Calculated properties

1. the aqueous cleavage of the Si-O bond of Si(CH3)2(CH2OC(O)(C(CH3)(=CH2)))-OCH2CH3 by OH⁻, 3 further explicit waters, etchant at 1 mol/L, associative path: r²SCAN-D4/SMD//B3LYP-D4 (remark: this method missed its lab check) Gibbs energy of the reactant complex relative to the separated reactants (25 °C) 28.8 kJ/mol, Gibbs energy of the first transition state relative to the separated reactants (Si-O forms and H transfer, 25 °C) 53.5 kJ/mol, Gibbs energy of the intermediate relative to the separated reactants (adduct, 25 °C) 46.9 kJ/mol, Gibbs energy of the second transition state relative to the separated reactants (Si-O breaks, 25 °C) 54.7 kJ/mol, Gibbs energy of the product complex relative to the separated reactants (25 °C) -8.1 kJ/mol
2. gas-phase ion-pair formation e⁻ + ZrCp(OH)2 → Zr(OH)2⁺ + Cp⁻ + e⁻: PBE0-D3(BJ)//ωB97X-D3(BJ) (remark: not checked against measurements) thermochemical threshold energy at 0 K 8.91 eV
3. clean W(110) surface, (cyclopentadienyl)tris(dimethylamido)hafnium adsorbed on a full inhibitor layer of iodoethane (bound by EtI → C2H4* + I* + ½ H2; 2.7 per nm²), less one molecule per cell,, 1.48 nm² supercell, gas pressure 10 Pa: transition-state theory on rev-vdW-DF2//r²SCAN+rVV10 (remark: not checked against measurements; the inhibitors move aside, over an unknown barrier; the reference layer relaxed to a lower form; with estimated vibrations) log10 of the equilibrium fractional coverage by the intact molecule, ignoring reactions (250 °C) -8.6
4. neutral complex [Zn(C2H4NO2)2(H2O)2] in water, octahedral, singlet, ligand bound by 2 amine N and 2 carboxyl O; ligand, in any protonation state: glycinate: ωB97M-V/SMD//B3LYP-D4 with no outer waters HOMO energy -9.672 eV, LUMO energy (may be a diffuse state) 0.548 eV, continuum solvation energy -251.1 kJ/mol, dipole moment 20.67 D
5. reaction Al(NCO)2(g) + e⁻ → Al(NCO)⁺(g) + NCO(g) + 2e⁻: ωB97M-V//ωB97X-D3(BJ) (remark: not checked against measurements) thermochemical threshold energy at 0 K 12.21 eV
6. SiH3SiH* → SiH3* + SiH* on Si-terminated tetragonal WSi2(112): r²SCAN+rVV10//rev-vdW-DF2 (remark: not checked against measurements) reaction energy (each species adsorbed separately) -0.36 eV
7. H adatom on Rh(111) precovered with 11.9 F atoms per nm², periodic surface cell of 1.01 square nanometres: optB88-vdW//rev-vdW-DF2 (remark: the same calculation in rev-vdW-DF2 missed its lab check on clean surfaces) formation energy (against H2(g)) 0.24 eV, change in adsorption energy from the clean surface (positive if weaker) 0.70 eV
8. amorphous phase of In-Ga-Zn-O with 1:3:6 cation stoichiometry, Zn atom (bonded to 4 O; 2.64 Å from the defect) at interstitial H (charge +1; as a hydroxyl; nearest metals Zn at 2.4 Å, Zn at 2.5 Å, Zn at 2.5 Å, Zn at 2.6 Å and Ga at 2.8 Å): DFT (r2SCAN) (remark: not checked against measurements; a learned potential made the glass; without the cell's charged background, about 0.2 eV higher per unit of positive charge; with the core hole its sign may differ) initial-state Zn 1s binding-energy shift (relative to its element's mean in the defect-free film) 0.24 eV, initial-state Zn 1s binding-energy shift (relative to the same atom without the defect) 0.52 eV
9. amorphous In-Ga-Zn oxide (In:Ga:Zn = 2:1:2), H atom (of a hydroxyl; nearest O at 0.974 and 2.18 Å; its O has Ga at 2.04 Å (which has 5 O), Ga at 2.07 Å (5 O), Zn at 2.13 Å (5 O)) at interstitial H (charge +1; as a hydroxyl; nearest metals Ga at 2.3 Å, Zn at 2.4 Å, Ga at 2.5 Å, Ga at 2.9 Å and In at 3.3 Å): DFT (r2SCAN) (remark: such values missed their lab check, which had only other elements; a learned potential made the glass; includes a lasting rearrangement of the glass) quadrupole coupling C_Q of ²H 0.272 MHz, field-gradient asymmetry η 0.04
10. fluorinated wurtzite ZnO(10-10), with 11.9 F per nm², reaction Zn* + F* + CH3SH(g) → Zn(SCH3)* + HF(g) at a top Zn atom (originally bonded to 4 F and 1 O), 1.34 nm² cell: rev-vdW-DF2//r²SCAN+rVV10 (remark: not checked against measurements; the surface is metastable, as it has a lower form) reaction energy of the ligand's uptake -0.70 eV
11. oxygen vacancy in 4:2:3 amorphous In-Ga-Zn oxide (In:Ga:Zn cation ratio), averaged across sites: HISS (remark: a learned potential made the glass; not checked against measurements; leaves out sites that trap nothing, so probably too deep for the whole film; some of its traps are shallow in r2SCAN, and may ionise in a larger cell) transition level below conduction band (+2/0) 0.08 eV, transition level below conduction band (+2/0, after any downhill hop at each charge) -0.10 eV, transition level below conduction band (+2/0, with both charges kept at one site) 0.35 eV
12. the reaction CH3CH(CH3)CH2CH(CH3)CH3* → CH3CH(CH3)CH2C(CH3)CH3* + H* on Ru(0001): rev-vdW-DF2 (remark: not checked against measurements) reaction energy (each species adsorbed separately) 0.07 eV
13. OsLa3 (space group Pnma, no. 62), geometry optimized at the r²SCAN level, axis convention c < a < b: r²SCAN + Boltzmann transport with a constant mean free path (remark: this method missed its lab check; the bands' parts of the mean Hall coefficient nearly cancel, so unequal scattering could change even its sign) apparent carrier density from the size of the mean Hall coefficient at 295 K 1.11 ×10²² cm⁻³, Hall mobility at 295 K per nm of mean free path 1.69 cm²/(V s)
14. free-standing monolayer 1H-MoS2 with a 21.8°, S-S-bonded 5-7 tilt boundary and one adsorbed Zn atom: rev-vdW-DF2 on r²SCAN+rVV10 geometries (remark: the same calculation in r2SCAN+rVV10 missed its lab check; the saddle is unconfirmed) energy relative to the free atom (at the transition state for passing through) 0.37 eV, energy relative to an adatom on the pristine sheet (at the transition state for passing through) 0.53 eV
15. 2×1-reconstructed Si(100) slab with both atoms of every dimer singly H-terminated, O atom (in C2HF3O2; bonded to C, and to Si of the surface) of reacted CF3COOH (inserted into a surface Si-Si bond), coverage = 0.85/nm2: HSE06 ΔSCF on r²SCAN+rVV10 geometries (remark: other products may be lower) core-level O 1s binding energy (from the vacuum level of the adsorbate-free surface, calibrated to one measured line) 536.72 eV
16. clean Ir(111) surface, surface Ir atom (bonded to H and 9 Ir, and to Si of the adsorbate; 0.2 Å above the adsorbate-free surface's top heavy atom; one of 3 alike) beside reacted SiH4 (split into SiH (on Ir) and 3 × H (on Ir)), coverage = 0.98/nm2: r²SCAN on r²SCAN+rVV10 geometries (remark: other products may be lower) Bader charge of Ir (ground state) -0.41 e, Bader charge of Ir (with the core hole, counting its charge) -0.53 e, range of the initial-state Ir 4f7/2 shifts over the like atoms (highest less lowest) 0.19 eV
17. otherwise H-passivated Si(001)-2×1 surface, reaction CH3* + H* → CH4(g) (recombinative desorption) at facing atoms of two dimer rows (Ge-CH3 and Ge-H), 2.36 nm² simulation cell: transition-state theory on r²SCAN+rVV10 (remark: this method missed its lab check on barriers; a state with two lone dangling bonds may have a lower, spin-polarized form) log10 of the rate constant of crossing the barrier in s⁻¹ (from the start of the path, 400 °C) -3.6, log10 of the rate constant of crossing the barrier in s⁻¹ (from the start of the path, 600 °C) 0.2, log10 of the rate constant of crossing the barrier in s⁻¹ (from the start of the path, 800 °C) 2.7, log10 of the rate constant of crossing the barrier in s⁻¹ (from the start of the path, 1000 °C) 4.3
18. monoclinic ZrO2, space group P21/c, doped with barium (3.12% of cation sites) and containing 1.56% compensating oxygen vacancies, lattice-matched to the polar phase's (111) plane under +2% biaxial strain, own minimum-energy orientation, cation disorder from a single Zr31BaO63 SQS: r²SCAN+rVV10 volume per cation site 34.25 Å³, mean in-plane stress (positive if tensile) -1.7 GPa
19. am-SiO2 with a surface OH concentration of 4.1 per nm², Cl atom (bonded to Ta; Cl-Ta 2.26 Å) of intact adsorbed TaCl5, coverage = 0.69/nm2: PBEsol ΔSCF on r²SCAN+rVV10 geometries (remark: not checked against measurements; one small patch, and a learned potential made the glass; the surface is metastable, as it has a lower form) core-level Cl 2p3/2 binding-energy shift (relative to Cl bonded to Ta in gaseous TaCl5, 2.27 Å from its heavy neighbour) -1.23 eV
20. c-indium oxide, P on the In site (PIn), In position of site symmetry C2, defect charge +2, defect density 1E20/cm³, electron-phonon scattering not included: HSE06 (partly with r²SCAN force constants) + T-matrix and Boltzmann transport (remark: the same calculation in r2SCAN missed its lab check on dopants that give free carriers; the defect's scattering is probably a little low) reduction of the lattice thermal conductivity at 300 K 37 %, added thermal resistivity at 300 K 46 m K/kW
21. thermal ALD of TiSi2 on Si-terminated C49-TiSi2(021) (axes a < c < b) from Ti(N(CH3)2)4, then SiH2Cl2, doses: 10 Pa for 2 s then 100 Pa for 10 s, with 5 s purges: a mean-field microkinetic model on RPBE//rev-vdW-DF2 (worse than guessing on published processes) (remark: this model missed its lab check; the model has no sink for the precursor's carbon, so any that stays limits growth; no growth of TiSi2; that may be false, as this functional puts deposition too far uphill) net Si growth per cycle (400 °C) 0.00 atoms/nm², net Ti growth per cycle (400 °C) 0.00 atoms/nm²
22. hydroxylated (0001) surface of α-Al2O3 with a bridging OH density of 15.3 nm⁻², reaction O-H* + RuCp2 → O-Ru(C5H5)* + CpH (first ligand exchange), 1.37 nm² simulation cell: transition-state theory on ωB97M-V//r²SCAN+rVV10 (remark: r2SCAN+rVV10 missed its lab check on barriers; a lower path may exist) log10 of the rate constant of crossing the barrier in s⁻¹ (from the adsorbed state, 100 °C) -37.5, log10 of the rate constant of crossing the barrier in s⁻¹ (from the adsorbed state, 200 °C) -26.8, log10 of the rate constant of crossing the barrier in s⁻¹ (from the adsorbed state, 300 °C) -19.9, log10 of the rate constant of crossing the barrier in s⁻¹ (from the adsorbed state, 400 °C) -15.0
23. antipolar Pbca HfO2 doped with 12.5 cat.% Ce that successively fills adjacent cation planes perpendicular to the b axis of the polar phase, Hf28Ce4O64 supercell, cell shape and volume relaxed to zero stress: DFT (LDA) (remark: not checked against measurements) energy relative to the polar Pca21 phase -10.4 meV per formula unit
24. gas-phase dissociative ionization e⁻ + MoO2(OEt) → MoO2⁺ + OEt + 2 e⁻: ωB97M-V//ωB97X-D3(BJ) (remark: not checked against measurements; a structure keeps a stray imaginary mode) thermochemical threshold energy at 0 K 13.02 eV
25. B2 nickel monoaluminide, Ti on the Ni site (TiNi): RPBE (remark: not checked against measurements) relaxation volume 9.8 Å³, local moment on the solute 0.0 μB, change in the total moment from the defect 0.0 μB, slope of the formation energy with tensile biaxial strain in the (001) plane -63 meV/%, slope of the formation energy with tensile strain under uniaxial stress along [100] -19 meV/%
26. amorphous HfO2 film surface with an areal OH density of 6.7/nm², H2 adsorbed on a full inhibitor layer of bis(dimethylamino)dimethylsilane (bound by SiMe2(NMe2)2 + H* → SiC4H12N* + C2H7N; 1.7 per nm²), 1.19 nm² periodic slab model: ωB97M-V//r²SCAN+rVV10 (remark: r2SCAN+rVV10 missed its lab check on layers' densities and losses; one patch of a glass that a learned potential made) molecular adsorption energy (negative if bound) -0.07 eV
27. reaction Al(N(CH3)2)2(Cp)* → Al(N(CH3)2)2* + (Cp)* on Al-terminated Al3Ti(110): harmonic transition-state theory on RPBE//rev-vdW-DF2 (remark: the barrier may be too low, as DFT didn't follow the whole path) log10 of the forward rate constant in s⁻¹ (200 °C) 9.0, log10 of the forward rate constant in s⁻¹ (300 °C) 9.7, log10 of the forward rate constant in s⁻¹ (400 °C) 10.2, log10 of the backward rate constant in s⁻¹ (300 °C, per site at unit coverages) 2.4, log10 of the reaction probability per collision from the gas (300 °C) -5.5
28. wurtzite AlN (space group P63mc), Au on Al's site, charge -2, no free-carrier scattering, 1e20 defects/cm³, averaged over directions: PBEsol (partly with r²SCAN force constants) + T-matrix and Boltzmann transport (remark: the same calculation in r2SCAN missed its lab check on dopants that give free carriers; may not be converged in the phonon mesh; from a small supercell, whose images affect the defect strongly; rough, as an atom is too loosely held to be harmonic) lattice thermal conductivity at 300 K (with only the defect's mass change) 111 W/(m K)
29. the reaction SiHOC(CH3)(CHC(CH3)(O))* → acac* + SiH* on Mo(110), acac: acetylacetonate: harmonic transition-state theory on RPBE//rev-vdW-DF2 log10 of the forward rate constant in s⁻¹ (200 °C) 12.8, log10 of the forward rate constant in s⁻¹ (300 °C) 12.8, log10 of the forward rate constant in s⁻¹ (400 °C) 12.8, log10 of the backward rate constant in s⁻¹ (300 °C, per site at unit coverages) 4.4
30. fluorinated β-Ga2O3(010) with 11.6×10¹⁴ F/cm², reaction Ga* + 3 F* + NH3(g) → Ga vacancy + GaF3(NH3)(g) at a top Ga atom (originally bonded to 3 F and 2 O), in-plane supercell area: 1.37 nm2: ωB97M-V//r²SCAN+rVV10 (remark: not checked against measurements; the surface is metastable, as it has a lower form) overall reaction energy per atom removed 3.24 eV
31. the gas-phase dissociative electron attachment e⁻ + CF3CHFCHF2 → CHF2CHF + CF3⁻, parent molecule: 1,1,1,2,3,3-hexafluoropropane: B2GP-PLYP-D3(BJ)//ωB97X-D3(BJ) (remark: not checked against measurements) thermochemical threshold energy at 0 K 2.25 eV
32. gas-phase dissociative ionization e⁻ + SeEtF → SeF⁺ + C2H5 + 2 e⁻: CCSD(T)//ωB97X-D3(BJ) (remark: not checked against measurements) thermochemical threshold energy at 0 K 12.47 eV